Compound  Symmetry  Case  Method  Remark  Result
reaction Co(tmeda)Cl2(g) + 8 SiH2Cl2(g) → CoSi2(s) + tmeda(g) + 6 SiHCl3(g) + 5 H2(g)  -  tmeda: tetramethylethylenediamine  ωB97M-V with measured sublimation enthalpies and rev-vdW-DF2's formation energy of the solid  this method missed its lab check  enthalpy of reaction at 298 K -2.24 eV
reaction Ru(CH2CHCH2)2(cod)* + O* → Ru(CH2CHCH2)(CH2CHCH)(cod)* + OH* on Ru(0001)  -  cod: 1,5-cyclooctadiene  rev-vdW-DF2  a lower path, on which other bonds change too, may exist  r(C···H) of the scissile bond in the transition structure 1.48 Å; H–O distance in the transition state, forming bond 1.25 Å; magnitude of the imaginary vibrational wavenumber at the saddle point, slab kept rigid 1396 1/cm; net Bader charge of the adsorbate at the transition state -0.96 e; change in forward activation energy on including zero-point energy -0.17 eV
monolayer PtS2 on a polar monolayer of α-In2Se3-type Ga2S3  -  1×1 on 1×1 cells, the polar layer strained to fit, as the polar layer's dipole switches from away from PtS2 to toward it  rev-vdW-DF2 with spin-orbit coupling  not checked against measurements  Δ[E_VBM(PtS2) − E_VBM(polar layer)] -1.402 eV; change in conduction band offset (PtS2 CBM minus polar-layer CBM) -1.343 eV; change in the mean on-site electrostatic potential of PtS2 referenced to that of the polar layer 1.357 V
c-boron phosphide  -  As_i defect, charge state -1  DFT (PBEsol)  from a small supercell, whose images affect the defect strongly  minimum principal value of the onsite force-constant tensor Φ_ii of the arsenic atom 8.4 eV/Å²; on-site force constant of As along the intermediate principal axis 23.6 eV/Å²; largest eigenvalue of the on-site force-constant matrix of As 33.4 eV/Å²
rhodium aluminide  Pm-3m, no. 221  free-standing 0.63 nm thick (110) film, 3-atomic-layer slab, ordered F adsorption on the top side at a coverage of 8 × 10¹⁴ atoms/cm²  DFT (r2SCAN)  -  perpendicular offset Δz of F above the highest-lying atom of the film 1.50 Å; shortest F–Al adsorbate–substrate distance 1.70 Å
gaseous HfCl4(thf)⁻  -  doublet, anion of: tetrachloro(tetrahydrofuran)hafnium  ωB97X-D3(BJ)  -  shortest central atom–ligand distance d(Hf–Cl) 2.420 Å; maximum Hf–Cl distance (central atom to ligand) 2.475 Å; internuclear separation R(Hf–O) 2.361 Å; smallest Cl–Hf–Cl valence angle 93 degrees; ∠(Cl–Hf–Cl)_max 149 degrees; minimum Cl-Hf-O angle 78 degrees
the reaction Ir(cyclo[CCH2CH2CHCHCH2CH2CH])(EtCp)* → Ir(EtCp)* + cyclo[CCH2CH2CHCHCH2CH2CH]* on Si-terminated IrSi(011) (axes b < a < c)  -  -  r2SCAN+rVV10//rev-vdW-DF2  this method puts whole depositions too far uphill  reaction energy with each species adsorbed separately -1.15 eV
reaction 2 NH* → NH2* + N* on Mo/N-terminated β-Mo2N(001)  -  -  harmonic transition-state theory on optB88-vdW//rev-vdW-DF2  the same calculation in rev-vdW-DF2 missed its lab check on barriers; a much lower path may exist  log10 of the forward rate constant in s⁻¹ at 200 °C, per site at unit coverages -9.0; log10 of the forward rate constant in s⁻¹ at 300 °C, per site at unit coverages -5.2; log10 of the forward rate constant in s⁻¹ at 400 °C, per site at unit coverages -2.5; common logarithm of the rate constant of the back reaction in s⁻¹ per site, at 300 °C and unit coverages -3.1
gadolinium- and germanium-doped Pca2_1 Hf0.5Zr0.5O2 with the two dopants on 12.5% and 6.25% of the cation sites respectively and 3.12% of the O sites vacant for charge compensation  -  unstressed, disorder represented by a single Hf13Zr13Gd4Ge2O62 quasirandom cell  DFT-LDA  not checked against measurements  B_VRH 203 GPa; shear modulus (Voigt–Reuss–Hill average) 79 GPa
rearranged WH2⁺ → WH + H⁺ (gas phase)  -  -  ωB97M-V//ωB97X-D3(BJ)  not checked against measurements  ΔE of dissociation at 0 K 8.05 eV
freestanding HfO2 membrane with (-101) faces and 8 cation layers, derived from the monoclinic P21/c polymorph  -  unpassivated  r2SCAN+rVV10  not checked against measurements  mean cation–anion bond length in cation layer 1 (numbered from the surface, average of the two faces) 2.064 Å; mean cation–anion bond length in cation layer 2 (numbered from the surface, average of the two faces) 2.122 Å; mean cation–anion bond length in cation layer 3 (numbered from the surface, average of the two faces) 2.130 Å; mean cation–anion bond length in cation layer 4 (numbered from the surface, average of the two faces) 2.126 Å
hydrogenated amorphous SiCN with 21 atomic percent hydrogen (simulated as Si46N32C26H28)  -  reaction Si-C + NH3 → Si-NH2 + H-C of one molecule with one Si-C bond, one bond chosen as representative, 1.9 Å long, coordination 2 N + 2 C at the attacked Si and 2 H + 2 Si at the leaving C, angles to the bond at that C 107°, 110°, 112°  r2SCAN+rVV10  the glass is a bond-switching model; this glass's gap and easiest reactions may be those of defects; the highest of 2 saddles; a higher saddle may lie on the way  computed E_g(Γ) at the transition state 1.33 eV
hydroxylated (0001) surface of α-Al2O3 at a bridging OH coverage of 15.3 nm⁻²  -  band of the O-H stretch of hydrogen-bonded OH bonded to two Al and Hf (one mode per cell) at the reacting site after the step O-H* + Hf(OMe)4 → O-Hf(OMe)3* + MeOH, slab model with a cell area of 1.4 nm²  DFT (PBEsol)  the product may have lower forms  bond length averaged over the stretching bonds 0.987 Å
gas-phase reaction Ti(NMe2)3(Me-amd) → Ti(NMe2)3 + Me-amd  -  Me-amd: N,N'-dimethylacetamidinato  a collision-limit estimate on r2SCAN-D4//PBE0-D3(BJ)  not checked against measurements  upper bound on log10(k∞/s⁻¹) at 200 °C -20.5; upper bound on log10(k∞/s⁻¹) at 300 °C -13.4; upper bound on log10(k∞/s⁻¹) at 400 °C -8.4
bare W(110)  -  bis(tert-butylimido)bis(dimethylamido)molybdenum adsorbed on a full inhibitor layer of acetic acid (bound by AcOH → C2H3O2* + ½ H2; 7.4 per nm²), less one molecule per cell,, 1.48 nm² cell  rev-vdW-DF2//r2SCAN+rVV10  not checked against measurements  molecular ΔE_ads (negative for binding) -0.50 eV
amorphous SiO2 with 4.1 OH per nm²  -  band of the symmetric N-C stretch of CH3 bonded to N (mixed with the rock of CH3 bonded to N; 2 modes per cell) at the reacting site before the step O-H* + O-Hf(C5H5)(NMe2)2* → (O)2Hf(C5H5)(NMe2)* + HNMe2 (earlier: HfCp(NMe2)3 binds at O-H and loses NMe2 as HNMe2), 1.5 nm² cell  rev-vdW-DF2  not checked against measurements; one small patch, and a learned potential made the glass  surface-normal component of the infrared intensity per cell 32 km/mol
GaAs:S (F-43m, N_S = 6.9×10²⁰ cm⁻³, 3.12% of As sites)  -  neutral dopants on a regular lattice, r2SCAN cell of the dopant-free crystal, SOC off  DFT (r2SCAN)  the same calculation in HSE06 missed its lab check  computed bandgap shift upon doping, measured between the host-like band edges -0.078 eV
gas-phase dissociation AlMe(NCO)⁻ → Al(NCO) + CH3⁻  -  -  ωB97M-V//ωB97X-D3(BJ)  not checked against measurements  ΔE of dissociation at 0 K 2.95 eV
atomic aluminum adsorbed as a layer on Rh(111)  -  periodic surface cell of 1.01 square nanometres  optB88-vdW//rev-vdW-DF2  not checked against measurements; lies above a mixture of thinner and denser layers in rev-vdW-DF2  average formation energy per adsorbate at a coverage of 4.0 nm⁻², relative to bulk Al -1.23 eV; average formation energy per adsorbate at a coverage of 6.0 nm⁻², relative to bulk Al -1.28 eV
amorphous InGaZnO4 of low density (4.75 g/cm³)  -  O atom (bonded to 2 In and 1 Zn; 3.27 Å from the defect) at interstitial H (charge +1; as a hydroxyl; nearest metals Ga at 2.4 Å, In at 2.7 Å, Zn at 2.9 Å, In at 2.9 Å and Zn at 3.2 Å)  DFT (r2SCAN)  not checked against measurements; a learned potential made the glass; without the cell's charged background, about 0.2 eV higher per unit of positive charge; with the core hole its sign may differ  initial-state O 1s core-level shift (CLS) from the mean O binding energy in the defect-free film 0.42 eV; initial-state O 1s core-level binding energy shift relative to the same atom in the defect-free structure 0.19 eV
N dangling bond (backed by three Al) near the interface of Al2O3 on Al0.25Ga0.75N(0001)  -  1.1 Å into the Al0.25Ga0.75N from interface 2, the N face, (000-1), of Al0.25Ga0.75N against Al2O3, total charge 0, reaction: N• + H2 → N-H + H  HISS  one path at one site in one model; the H2 is bound to the site; the released atom ends up bonded, not free; not checked against measurements  energy of the final state with respect to the neutral dangling bond plus free H2 -0.09 eV; asymptotic reaction energy (separated reactants to separated products) -0.32 eV
FeB-type titanium monosilicide  -  crystal structure from r²SCAN, cell edges b, c, a in order of increasing length  LAK  -  product of bulk resistivity and electron mean free path for current along a, with constant mean free path 33.0 ×10⁻¹⁶ Ω m²; b-axis ρ₀λ figure of merit in the constant-mean-free-path approximation 29.9 ×10⁻¹⁶ Ω m²; ρλ along the c axis at constant λ 32.9 ×10⁻¹⁶ Ω m²; resistivity × mean free path (constant MFP, based on direction-averaged conductivity) 31.8 ×10⁻¹⁶ Ω m²
HfO2:(Lu,Ta) in the polar Pca2₁ phase, on 12.5% and 12.5% of cation sites respectively  -  zero stress, one Hf24Lu4Ta4O64 SQS supercell, coherent switching, oxygen moving across the cation planes, Pbcm pathway  r2SCAN+rVV10  -  cell volume per cation at the saddle point 32.54 Å3; computed band gap (at the transition state) 3.98 eV
Si(100)-(2×1):H with one H on each dimer atom  -  etch step (*Si)2(*SiH)SiH + HBr(g) → (*Si)2(*SiH)SiBr + H2(g) (HBr replacing H), in-plane supercell area: 1.18 nm2  transition-state theory on RPBE//r2SCAN+rVV10  r2SCAN+rVV10 missed its lab check on barriers  log10(rate/s⁻¹) per free site, from the gas at 1 Torr and 25 °C -21.6; log10(rate/s⁻¹) per free site, from the gas at 1 Torr and 250 °C -11.0; log10(rate/s⁻¹) per free site, from the gas at 1 Torr and 600 °C -5.2